pristine W(110), surface W atom (bonded to H and 10 W, and to C of the adsorbate; level with the adsorbate-free surface's top heavy atom; one of 2 alike) beside reacted SiMe2(NMe2)2 (split into C5H15N2Si (on W) and CH3 (on W)), at a coverage of 0.88/nm² / r2SCAN+rVV10 (remark: other products may be lower) / W–H bond length: 2.20 Å / shortest W-W bond distance: 2.70 Å / d_max(W–W): 3.16 Å / substrate–adsorbate bond distance d(W–C): 2.42 Å